First-principles data

CHNH2* → NH2* + CH* on Al/Co-terminated CoAl(110); RPBE//rev-vdW-DF2 (remark: not checked against measurements); ΔrE for separately adsorbed species -0.58 eV
reaction Si2* → 2 Si* on Ni/Si-terminated NiSi(111); optB88-vdW//rev-vdW-DF2 (remark: not checked against measurements; an adsorbate's atoms are at most weakly bonded to each other); ΔrE for separately adsorbed species -0.47 eV
surface dissociation step C2H6* + * → C2H5* + H* on Co/Si-terminated CoSi(100); r2SCAN+rVV10//rev-vdW-DF2 (remark: not checked against measurements; the slab's lower magnetic state isn't used); ΔrE for separately adsorbed species 0.12 eV
bond scission in Ta(NH3)Cl3* to give TaCl3* and NH3* on the N-terminated ε-TaN(10-11) slab; rev-vdW-DF2 (remark: this method puts whole depositions too far uphill); ΔrE for separately adsorbed species -0.46 eV
*RhCl(CO)2 + *H → *Rh(CO)2 + *HCl on Rh(111); RPBE//rev-vdW-DF2 (remark: this method puts whole depositions too far uphill); ΔrE for separately adsorbed species 1.20 eV
the reaction CH3NH* → CH3N* + H* on Hf/N-terminated HfN(100); RPBE//rev-vdW-DF2 (remark: not checked against measurements; the program warned about an electronic state); ΔrE for separately adsorbed species 0.06 eV
bare TiN(100), reaction Hf(NMe2)4 → C8H23HfN4* + H* (by C-H scission, with the H going to the surface's N; Hf(NMe2)4 = tetrakis(dimethylamido)hafnium), 1.16 nm² cell; RPBE//r2SCAN+rVV10 (remark: not checked against measurements); E(adsorbed products) − E(separated reactants) 2.00 eV
amorphous HfO2 surface with an OH density of 6.7 nm⁻², reaction Hf(NMe2)4 → HfC8H24N4(H)* (in which the surface's O-H bond parts, with what it took from the surface in brackets; Hf(NMe2)4 = tetrakis(dimethylamido)hafnium) at a full inhibitor layer of hexamethyldisilazane (bound by SiMe3(NHSiMe3) + H* → SiC3H9* + SiC3H11N; 2.5 per nm²), less one molecule per cell,, 1.19 nm² cell; HSE06-D3(BJ)//r2SCAN+rVV10 (remark: not checked against measurements; a product has no bond to the surface, and might desorb; one patch of a glass that a learned potential made); E(adsorbed products) − E(separated reactants) -1.16 eV
CHCCHC* → CHCCH* + C* on Ir(111); optB88-vdW//rev-vdW-DF2 (remark: not checked against measurements); ΔrE for separately adsorbed species 0.16 eV
bond scission of adsorbed BHBr that gives BH* and Br* on molybdenum (321); optB88-vdW//rev-vdW-DF2 (remark: not checked against measurements); ΔrE for separately adsorbed species -1.69 eV
the reaction W(cyclo[CCHCHCHCH])* → W* + cyclo[CCHCHCHCH]* on W(110); rev-vdW-DF2 (remark: this method puts whole depositions too far uphill); ΔrE for separately adsorbed species 0.05 eV
reaction Al(CH3CH(CH2)CH3)3I* + TiI3* → Al(CH3CH(CH2)CH3)2I* + Ti(CH3CH(CH2)CH3)I3* on Al-terminated γ-TiAl(110); rev-vdW-DF2 (remark: this method puts whole depositions too far uphill); ΔrE for separately adsorbed species -0.32 eV